crystal	space group	case	lab value	theory	result
C6H10S2	P2_1/c, no. 14	+0.75% equibiaxial strain in (001)	-	HSE06+D3	calculated smallest direct gap 4.764 eV; hole mass (harmonic mean over directions) 1.514 m_e
tetragonal perovskite barium metatitanate	-	[110] axis strained by +2.4%, remaining dimensions unchanged	unstrained BaTiO3 (P4mm): smallest direct gap 3.05 eV (298 K, optical absorption)	DFT-HSE06	calculated smallest direct gap 3.393 eV